Q: What does RPBE//rev-vdW-DF2 give for atomic N adsorbed on Ir(111) precovered with 3.9 N per nm² (1.03 nm² cell) (remark: the same calculation in rev-vdW-DF2 missed its lab check on clean surfaces)?
A: The formation energy ΔEf with respect to gaseous NH₃ and H₂ is 1.38 eV and the adsorption energy difference from the bare surface (positive if weaker) is 0.47 eV.